compound; space group; functional; remark; net magnetic moment μ [Bohr magnetons per atom]
orthorhombic Mg2TiAl; No. 22; rev-vdW-DF2; doubtful: it relaxed to a cell whose proportions differ from the given one's by over 8%; 0.03